First-principles data

PBEsol predicts that a (010) slab of NbZr3Hf (about 14 Å thick (on the ordered crystal's own axes), with Ti for the outermost Zr) has a density of states within about 0.2 eV of the Fermi level of 1.451 states/eV per atom.